DFT results

monoclinic Zn2FeIrO6 in P2_1/c / r²SCAN+U / calculated whole band gap of the insulating spin 1.42 eV